First-principles data

- BiSbSeS2, nanosheet: PBEsol+D3(BJ) (remark: doubtful: it includes the strain energy of another functional's geometry) E_mix (reference: BiSbS3 and BiSbSe3 sheets of the same type) 4.660 meV atom⁻¹